Calculated properties

TaS₂H [R3m] | optB88-vdW | hole effective mass (harmonic mean over directions) 0.781 m0
MgAgAlTe₃ [Cm] | DFT (LDA) | hole effective mass (harmonic mean over directions) 0.631 m0